Calculated properties

clean Ru(0001) surface, reaction HfCp(OMe)3 → C8H13HfO3* + H* (by C-H scission; HfCp(OMe)3 = (cyclopentadienyl)trimethoxohafnium) at a full inhibitor layer of (dimethylamino)trimethylsilane (bound by SiMe3(NMe2) → SiC5H14N* + ½ H2; 1.9 per nm²), 1.57 nm² cell, gas at 10 Pa by transition-state theory on r²SCAN+rVV10 (remark: not checked against measurements; assumes that the H is carried off; the inhibitors move aside, over an unknown barrier; with estimated vibrations) => log10 of the site-normalized net reaction rate in s⁻¹ at 150 °C, with competing channels neglected -10.3, log10 of the site-normalized net reaction rate in s⁻¹ at 250 °C, with competing channels neglected -9.5, log10 of the site-normalized net reaction rate in s⁻¹ at 350 °C, with competing channels neglected -8.9
amorphous SiO2 with 4.1 OH per nm², reaction O-H* + Ru(PhEt)(Et-chd) → O-Ru(PhEt)(Et-chd·H)* (Ru(PhEt)(Et-chd) = (1-ethyl-1,4-cyclohexadiene)(ethylbenzene)ruthenium) at a full inhibitor layer of bis(dimethylamino)dimethylsilane (bound by SiMe2(NMe2)2 + H* → SiC4H12N* + C2H7N; 2.1 per nm²), 1.45 nm² cell, gas at 10 Pa by transition-state theory on HSE06-D3(BJ)//r²SCAN+rVV10 (remark: not checked against measurements; a structure isn't fully relaxed; from a constrained structure, not a true saddle; includes a rearrangement of the surface; one patch of a glass that a learned potential made; the final products' energy is unknown; the slab has a lower form; with estimated vibrations) => log10 of the site-normalized net reaction rate in s⁻¹ at 150 °C, with competing channels neglected -42.5, log10 of the site-normalized net reaction rate in s⁻¹ at 250 °C, with competing channels neglected -34.8, log10 of the site-normalized net reaction rate in s⁻¹ at 350 °C, with competing channels neglected -29.6
bare C54 TiSi2(001) surface, reaction Hf(NMe2)4 → Hf(NMe2)3* + NMe2* (Hf(NMe2)4 = tetrakis(dimethylamido)hafnium) at a full inhibitor layer of (dimethylamino)trimethylsilane (bound by SiMe3(NMe2) → SiC3H9* + C2H6N*; 1.3 per nm²), less one molecule per cell,, 1.57 nm² cell, gas at 10 Pa by transition-state theory on optB88-vdW//r²SCAN+rVV10 (remark: not checked against measurements; the product can fall back, so it assumes a further step that takes 1 s; the slab has a lower form; with estimated vibrations) => log10 of the site-normalized net reaction rate in s⁻¹ at 150 °C, with competing channels neglected 3.4, log10 of the site-normalized net reaction rate in s⁻¹ at 250 °C, with competing channels neglected 3.1, log10 of the site-normalized net reaction rate in s⁻¹ at 350 °C, with competing channels neglected 2.8
clean Mo(110) surface, reaction MoO2(acac)2 → C10H13MoO6* + H* (by C-H scission; MoO2(acac)2 = bis(acetylacetonato)dioxomolybdenum) at a full inhibitor layer of bis(dimethylamino)dimethylsilane (bound by SiMe2(NMe2)2 → SiC6H17N2* + ½ H2; 2.0 per nm²), less one molecule per cell,, 1.54 nm² cell, gas at 10 Pa by transition-state theory on optB88-vdW//r²SCAN+rVV10 (remark: not checked against measurements; assumes that the H is carried off; with estimated vibrations) => log10 of the site-normalized net reaction rate in s⁻¹ at 150 °C, with competing channels neglected 3.6, log10 of the site-normalized net reaction rate in s⁻¹ at 250 °C, with competing channels neglected 4.1, log10 of the site-normalized net reaction rate in s⁻¹ at 350 °C, with competing channels neglected 4.1
amorphous Si2N2O with surface coverages of 1.7 nm⁻² for NH2, 3.4 nm⁻² for OH and 3.4 nm⁻² for NH, reaction O-H* + BCl3 → O-BCl2* + HCl, 1.18 nm² cell, gas at 10 Pa by transition-state theory on optB88-vdW//r²SCAN+rVV10 (remark: r2SCAN+rVV10 missed its lab check on sticking probabilities; a lower path may exist; a proton moves first, over the path's highest saddle; includes a surface proton's move; its edge-sharing tetrahedra may be unusually reactive; one patch of a glass that a learned potential made; the adsorbed by-product has given its proton to another atom; the slab has a lower form) => log10 of the site-normalized net reaction rate in s⁻¹ at 150 °C, with competing channels neglected 4.4, log10 of the site-normalized net reaction rate in s⁻¹ at 250 °C, with competing channels neglected 4.3, log10 of the site-normalized net reaction rate in s⁻¹ at 350 °C, with competing channels neglected 4.3, log10 of the site-normalized net reaction rate in s⁻¹ at 450 °C, with competing channels neglected 4.2
bare TiN(100), reaction Ru(PhEt)(Et-chd) → Ru(PhEt)* + Et-chd* (Ru(PhEt)(Et-chd) = (1-ethyl-1,4-cyclohexadiene)(ethylbenzene)ruthenium) at a full inhibitor layer of bis(dimethylamino)dimethylsilane (bound by SiMe2(NMe2)2 → SiC4H12N* + C2H6N*; 1.1 per nm²), 1.78 nm² cell, gas at 10 Pa by transition-state theory on r²SCAN+rVV10 (remark: not checked against measurements; a by-product's leaving isn't counted; a spectator ligand has slipped on or left its metal; a structure isn't fully relaxed; from a constrained structure, not a true saddle; its electronic state is in doubt; with estimated vibrations) => log10 of the site-normalized net reaction rate in s⁻¹ at 150 °C, with competing channels neglected -24.5, log10 of the site-normalized net reaction rate in s⁻¹ at 250 °C, with competing channels neglected -20.1, log10 of the site-normalized net reaction rate in s⁻¹ at 350 °C, with competing channels neglected -17.0
a-Al2O3 (7.2 OH/nm²), reaction O-H* + SiMe3Cl → O-SiMe3* + HCl (SiMe3Cl = chlorotrimethylsilane), 1.11 nm² cell, gas at 10 Pa by transition-state theory on optB88-vdW//r²SCAN+rVV10 (remark: r2SCAN+rVV10 missed its lab check on sticking probabilities; a lower path may exist; one patch of a glass that a learned potential made; other bonds change too; the slab has a lower form) => log10 of the site-normalized net reaction rate in s⁻¹ at 150 °C, with competing channels neglected 1.5, log10 of the site-normalized net reaction rate in s⁻¹ at 250 °C, with competing channels neglected 0.9, log10 of the site-normalized net reaction rate in s⁻¹ at 350 °C, with competing channels neglected 0.6, log10 of the site-normalized net reaction rate in s⁻¹ at 450 °C, with competing channels neglected 0.3
amorphous Si3N4, surface groups: 4.3 NH2/nm² + 4.3 NH/nm², reaction [C6H5S]* + MoO2Cl2 → Cl* + [C6H5S]MoO2Cl at a full inhibitor layer of benzenethiol (bound by PhSH + NH2* → C6H5S* + NH3; 3.4 per nm²), less one molecule per cell,, 1.16 nm² cell, gas at 10 Pa by transition-state theory on ωB97M-V//r²SCAN+rVV10 (remark: not checked against measurements; its edge-sharing tetrahedra may be unusually reactive; one patch of a glass that a learned potential made; the slab has a lower form; with estimated vibrations) => log10 of the site-normalized net reaction rate in s⁻¹ at 250 °C, with competing channels neglected -11.7, log10 of the site-normalized net reaction rate in s⁻¹ at 400 °C, with competing channels neglected -9.1, log10 of the site-normalized net reaction rate in s⁻¹ at 550 °C, with competing channels neglected -7.5
bare W(110), reaction Ru(EtCp)2 → C14H17Ru* + H* (by C-H scission; Ru(EtCp)2 = bis(ethylcyclopentadienyl)ruthenium) at a full inhibitor layer of aniline (bound by aniline → C6H6N* + ½ H2; 2.0 per nm²), less one molecule per cell,, 1.48 nm² cell, gas at 10 Pa by transition-state theory on r²SCAN+rVV10 (remark: not checked against measurements; with estimated vibrations) => log10 of the site-normalized net reaction rate in s⁻¹ at 150 °C, with competing channels neglected 4.2, log10 of the site-normalized net reaction rate in s⁻¹ at 250 °C, with competing channels neglected 4.1, log10 of the site-normalized net reaction rate in s⁻¹ at 350 °C, with competing channels neglected 4.1
Cu2O(100) slab with 5.6 bridge-bonded OH per nm² (native Cu oxide model), reaction O-H* + Ru(cymene)(chd) → O-Ru(cymene)(chd·H)* (Ru(cymene)(chd) = (1,3-cyclohexadiene)(p-cymene)ruthenium), 1.43 nm² cell, gas at 10 Pa by transition-state theory on optB88-vdW//r²SCAN+rVV10 (remark: r2SCAN+rVV10 missed its lab check on sticking probabilities; a lower path may exist; crowded by its periodic images; the product can fall back, so it assumes a further step that takes 1 s) => log10 of the site-normalized net reaction rate in s⁻¹ at 150 °C, with competing channels neglected -11.8, log10 of the site-normalized net reaction rate in s⁻¹ at 250 °C, with competing channels neglected -12.0, log10 of the site-normalized net reaction rate in s⁻¹ at 350 °C, with competing channels neglected -12.8, log10 of the site-normalized net reaction rate in s⁻¹ at 450 °C, with competing channels neglected -13.3
a-HfO2 (6.7 OH/nm²), reaction [C4H9S]* + HfCp2Cl2 → Cl* + [C4H9S]Hf(C5H5)2Cl (HfCp2Cl2 = dichlorobis(cyclopentadienyl)hafnium) at a full inhibitor layer of butanethiol (bound by BuSH + OH* → C4H9S* + H2O; 3.3 per nm²), less one molecule per cell,, 1.19 nm² cell, gas at 10 Pa by transition-state theory on HSE06-D3(BJ)//r²SCAN+rVV10 (remark: not checked against measurements; from a constrained structure, not a true saddle; in the adsorbed product the ligand only bridges to the surface; one patch of a glass that a learned potential made; the constraint may raise the top; the products lie above the transition state; with estimated vibrations) => log10 of the site-normalized net reaction rate in s⁻¹ at 150 °C, with competing channels neglected -3.2, log10 of the site-normalized net reaction rate in s⁻¹ at 250 °C, with competing channels neglected -1.7, log10 of the site-normalized net reaction rate in s⁻¹ at 350 °C, with competing channels neglected -0.9
clean Cu(111) surface, reaction HfCp(NMe2)3 → Hf(C5H5)(NMe2)2* + NMe2* (HfCp(NMe2)3 = (cyclopentadienyl)tris(dimethylamido)hafnium) at a full inhibitor layer of acetylacetone (enol) (bound by Hacac → C5H7O2* + ½ H2; 2.7 per nm²), 1.48 nm² cell, gas at 10 Pa by transition-state theory on r²SCAN+rVV10 (remark: not checked against measurements; a structure isn't fully relaxed; from a constrained structure, not a true saddle; the final products' energy is unknown; the inhibitors move aside, over an unknown barrier; with estimated vibrations) => log10 of the site-normalized net reaction rate in s⁻¹ at 150 °C, with competing channels neglected -23.9, log10 of the site-normalized net reaction rate in s⁻¹ at 250 °C, with competing channels neglected -20.4, log10 of the site-normalized net reaction rate in s⁻¹ at 350 °C, with competing channels neglected -18.0
a-Ta2O5 (4.7 OH/nm²), reaction O-H* + Ru(EtCp)2 → O-Ru(EtCp)* + EtCpH (Ru(EtCp)2 = bis(ethylcyclopentadienyl)ruthenium) at a full inhibitor layer of bis(dimethylamino)dimethylsilane (bound by SiMe2(NMe2)2 + H* → SiC4H12N* + C2H7N; 3.1 per nm²), 1.27 nm² cell, gas at 10 Pa by transition-state theory on rev-vdW-DF2//r²SCAN+rVV10 (remark: not checked against measurements; from a constrained structure, not a true saddle; one patch of a glass that a learned potential made; the final products' energy is unknown; the slab has a lower form; with estimated vibrations) => log10 of the site-normalized net reaction rate in s⁻¹ at 150 °C, with competing channels neglected -75.1, log10 of the site-normalized net reaction rate in s⁻¹ at 250 °C, with competing channels neglected -61.2, log10 of the site-normalized net reaction rate in s⁻¹ at 350 °C, with competing channels neglected -51.7
Si(100)-(2×1) with H-Si-Si-H surface dimers (one H per dimer atom), reaction Ru(C6H6)(chd) → Ru(C6H6)* + chd (Ru(C6H6)(chd) = (benzene)(1,3-cyclohexadiene)ruthenium), 1.18 nm² cell, gas at 10 Pa by transition-state theory on optB88-vdW//r²SCAN+rVV10 (remark: r2SCAN+rVV10 missed its lab check on sticking probabilities; a lower path may exist; from a constrained structure, not a true saddle; the adsorbed product is no minimum; the products lie above the transition state; with estimated vibrations) => log10 of the site-normalized net reaction rate in s⁻¹ at 150 °C, with competing channels neglected -10.6, log10 of the site-normalized net reaction rate in s⁻¹ at 250 °C, with competing channels neglected -8.7, log10 of the site-normalized net reaction rate in s⁻¹ at 350 °C, with competing channels neglected -7.4, log10 of the site-normalized net reaction rate in s⁻¹ at 450 °C, with competing channels neglected -6.4
a-MoO3 surface (4.1 OH nm⁻²) representing the native oxide of molybdenum, reaction O-H* + RuO4 → O-RuO3(OH)*, 1.46 nm² cell, gas at 10 Pa by transition-state theory on optB88-vdW//r²SCAN+rVV10 (remark: r2SCAN+rVV10 missed its lab check on sticking probabilities; an upper limit; from a constrained structure, not a true saddle; one patch of a glass that a learned potential made; the product can fall back, so it assumes a further step that takes 1 s; with estimated vibrations) => log10 of the site-normalized net reaction rate in s⁻¹ at 150 °C, with competing channels neglected -16.7, log10 of the site-normalized net reaction rate in s⁻¹ at 250 °C, with competing channels neglected -15.8, log10 of the site-normalized net reaction rate in s⁻¹ at 350 °C, with competing channels neglected -15.1, log10 of the site-normalized net reaction rate in s⁻¹ at 450 °C, with competing channels neglected -14.6
clean Pt(111) surface, reaction SiMe3(NMe2) → C5H14NSi* + H* (by C-H scission; SiMe3(NMe2) = (dimethylamino)trimethylsilane), 1.07 nm² cell, gas at 10 Pa by transition-state theory on rev-vdW-DF2//r²SCAN+rVV10 (remark: this method missed its lab check on sticking probabilities; assumes that the H is carried off; its electronic state is in doubt) => log10 of the site-normalized net reaction rate in s⁻¹ at 150 °C, with competing channels neglected 4.2, log10 of the site-normalized net reaction rate in s⁻¹ at 250 °C, with competing channels neglected 3.4, log10 of the site-normalized net reaction rate in s⁻¹ at 350 °C, with competing channels neglected 2.4, log10 of the site-normalized net reaction rate in s⁻¹ at 450 °C, with competing channels neglected 1.7
amorphous WO3, OH coverage 4.1 nm⁻² (native WOx model), reaction Ru(tmm)(CO)3 → Ru(tmm)(CO)2* + CO (Ru(tmm)(CO)3 = tricarbonyl(trimethylenemethane)ruthenium) at a full inhibitor layer of butylphosphonic acid (bound by BuPO3H2 + OH* → PC4H10O3* + H2O; 1.4 per nm²), less one molecule per cell,, 1.46 nm² cell, gas at 10 Pa by transition-state theory on rev-vdW-DF2//r²SCAN+rVV10 (remark: not checked against measurements; an unconfirmed saddle; one patch of a glass that a learned potential made; with estimated vibrations) => log10 of the site-normalized net reaction rate in s⁻¹ at 150 °C, with competing channels neglected -12.9, log10 of the site-normalized net reaction rate in s⁻¹ at 250 °C, with competing channels neglected -10.6, log10 of the site-normalized net reaction rate in s⁻¹ at 350 °C, with competing channels neglected -9.0
(0001) face of 4H-SiC with a single OH on every outermost silicon, reaction O-H* + Ru(tmm)(CO)3 → O-Ru(CO)3(tmm·H)* (Ru(tmm)(CO)3 = tricarbonyl(trimethylenemethane)ruthenium), 0.98 nm² cell, gas at 10 Pa by transition-state theory on r²SCAN+rVV10 (remark: this method missed its lab check on sticking probabilities; on the hexagonally stacked one of this polytype's two terraces; the product can fall back, so it assumes a further step that takes 1 s; with estimated vibrations) => log10 of the site-normalized net reaction rate in s⁻¹ at 150 °C, with competing channels neglected -20.8, log10 of the site-normalized net reaction rate in s⁻¹ at 250 °C, with competing channels neglected -19.3, log10 of the site-normalized net reaction rate in s⁻¹ at 350 °C, with competing channels neglected -18.2, log10 of the site-normalized net reaction rate in s⁻¹ at 450 °C, with competing channels neglected -17.5
(0001) surface of wurtzite CoO bearing 5.7 bridging OH groups per square nanometre, representing cobalt native oxide, reaction MoCl5 → MoCl4* + Cl* at a full inhibitor layer of acetic acid (bound by AcOH + OH* → C2H3O2* + H2O; 5.7 per nm²), less one molecule per cell,, 1.40 nm² cell, gas at 10 Pa by transition-state theory on rev-vdW-DF2//r²SCAN+rVV10 (remark: not checked against measurements; from a constrained structure, not a true saddle; in the adsorbed product the ligand only bridges to the surface; its electronic state is in doubt; other bonds change too; the rate leaves out the wait in a deeper state, so may be far too fast; the top may be a constrained point on the way into the layer; this method nearly closes the oxide's gap; with estimated vibrations) => log10 of the site-normalized net reaction rate in s⁻¹ at 250 °C, with competing channels neglected 4.1, log10 of the site-normalized net reaction rate in s⁻¹ at 400 °C, with competing channels neglected 4.0, log10 of the site-normalized net reaction rate in s⁻¹ at 550 °C, with competing channels neglected 3.0
AlN(0001) with 0.75 ML NH2 + 0.25 ML NH3 on the surface Al atoms, reaction N-H* + HfCpCl3 → N-HfCl3* + CpH (HfCpCl3 = trichloro(cyclopentadienyl)hafnium), 1.00 nm² cell, gas at 10 Pa by transition-state theory on r²SCAN+rVV10 (remark: this method missed its lab check on sticking probabilities; the polar slab has an unscreened field; the saddle may be that of another motion; with estimated vibrations) => log10 of the site-normalized net reaction rate in s⁻¹ at 150 °C, with competing channels neglected -15.0, log10 of the site-normalized net reaction rate in s⁻¹ at 250 °C, with competing channels neglected -12.7, log10 of the site-normalized net reaction rate in s⁻¹ at 350 °C, with competing channels neglected -11.2, log10 of the site-normalized net reaction rate in s⁻¹ at 450 °C, with competing channels neglected -10.0
a-TiO2 (4.1 OH/nm²), reaction SiMe3(NMe2) → SiC5H15N(H)* (in which the surface's O-H bond parts, with what it took from the surface in brackets; SiMe3(NMe2) = (dimethylamino)trimethylsilane), 1.46 nm² cell, gas at 10 Pa by transition-state theory on r²SCAN+rVV10 (remark: this method missed its lab check on sticking probabilities; no saddle was found; one patch of a glass that a learned potential made; the product can fall back, so it assumes a further step that takes 1 s) => log10 of the site-normalized net reaction rate in s⁻¹ at 150 °C, with competing channels neglected 1.9, log10 of the site-normalized net reaction rate in s⁻¹ at 250 °C, with competing channels neglected -1.2, log10 of the site-normalized net reaction rate in s⁻¹ at 350 °C, with competing channels neglected -3.4, log10 of the site-normalized net reaction rate in s⁻¹ at 450 °C, with competing channels neglected -4.9